clean MgO(100), one impact of a neutral 35 eV Ar atom, incident along the normal, aimed at a point 0.1 Å from the middle of the widest gap between the top atoms, on a line that passes 1.40 Å from O at the top and 1.45 Å from Mg at the top, slab at 0 K by r²SCAN molecular dynamics (remark: the total energy wasn't well conserved; one trajectory, not a mean) → maximum recoil energy E_r,max of Mg slab atoms 4.60 eV, maximum recoil energy E_r,max of O slab atoms 4.31 eV